* GeLa3N, (100) film, about 10 Å thick (on the ordered crystal's own axes), with Lu for the outermost La: DFT (PBEsol) average nearest-neighbour interatomic distance 2.495 angstrom, geometric thickness (center to center of the outermost atoms) 8.870 angstrom, first-neighbor distance from a substitutional site to the film's host atoms 2.081 angstrom
* Ba2PSb2Sc2 in No. 139, (1 0 0)-oriented surface, 9.8 Å film: r2SCAN meta-GGA average nearest-neighbour interatomic distance 2.834 angstrom, film thickness (nucleus to nucleus) 8.636 angstrom, closest atom–atom distance 2.454 angstrom
* holmium nickel borocarbide in No. 139, (1 0 0)-oriented surface, 5.2 Å film: DFT (PBEsol) average nearest-neighbour interatomic distance 1.819 angstrom, film thickness (nucleus to nucleus) 3.688 angstrom, closest atom–atom distance 1.449 angstrom
* PdAg2 in Pnma, (001) surface, 9.1 Å film: r2SCAN meta-GGA average nearest-neighbour interatomic distance 2.749 angstrom, film thickness (nucleus to nucleus) 7.104 angstrom, closest atom–atom distance 2.705 angstrom
* AgBaMg, (001) film, about 9 Å thick (on the ordered crystal's own axes), with Eu for the outermost Ba: DFT (PBEsol) average nearest-neighbour interatomic distance 2.938 angstrom, geometric thickness (center to center of the outermost atoms) 7.510 angstrom, first-neighbor distance from a substitutional site to the film's host atoms 3.158 angstrom
* Mo6Nb5Ti in No. 71, (0 0 1)-oriented surface, 6.8 Å film: r2SCAN meta-GGA average nearest-neighbour interatomic distance 2.739 angstrom, film thickness (nucleus to nucleus) 4.496 angstrom, closest atom–atom distance 2.724 angstrom
* Mg2MnGaN4 in Pmn21, (110) surface, 8.5 Å film: HSE06 hybrid DFT average nearest-neighbour interatomic distance 1.844 angstrom, film thickness (nucleus to nucleus) 7.548 angstrom, closest atom–atom distance 1.669 angstrom
* AuNiSn2 in No. 59, (0 0 1)-oriented surface, 9.0 Å film: r2SCAN meta-GGA average nearest-neighbour interatomic distance 2.618 angstrom, film thickness (nucleus to nucleus) 6.506 angstrom, closest atom–atom distance 2.582 angstrom
* AgNbSe3 in No. 63, (1 0 0)-oriented surface, 3.5 Å film: r2SCAN meta-GGA average nearest-neighbour interatomic distance 2.532 angstrom, film thickness (nucleus to nucleus) 3.209 angstrom, closest atom–atom distance 2.372 angstrom
* GeMn2 in No. 189, (10-10)-oriented surface, 5.6 Å film: DFT (PBEsol) average nearest-neighbour interatomic distance 2.408 angstrom, film thickness (nucleus to nucleus) 3.703 angstrom, closest atom–atom distance 2.393 angstrom
* InAl4P2As3 in Cm, (010) surface, 8.0 Å film: HSE06 hybrid DFT average nearest-neighbour interatomic distance 2.388 angstrom, film thickness (nucleus to nucleus) 6.593 angstrom, closest atom–atom distance 2.319 angstrom
* As5Ga6P in No. 5, (1 0 0)-oriented surface, 17.9 Å film: HSE06 hybrid DFT average nearest-neighbour interatomic distance 2.415 angstrom, film thickness (nucleus to nucleus) 16.43 angstrom, closest atom–atom distance 2.342 angstrom